[DFT-PBEsol] Ca2AsH (space group Cmcm), neutral H interstitial, 32-atom cell, from the pure elements: defect formation enthalpy ΔH_f = 0.99 eV
[DFT-PBEsol] tetragonal Mn2VZn (space group P4/mmm, No. 123), (110)-oriented surface, 8.2 Å thick film (remark: doubtful): surface formation energy = 2.46 J m⁻²